an O vacancy with added H near the interface of Al2O3 on As-terminated In0.5Ga0.5As(001), 1.0 Å into the amorphous Al2O3 from interface 1, the upper As-terminated (001) face of In0.5Ga0.5As against Al2O3
functional: TASK
remark: one site in one model; a metastable level in HSE06; the same calculation in HSE06 missed its lab check
thermodynamic charge-state transition energy (0/-1) from the valence band top of In0.5Ga0.5As: 0.30 eV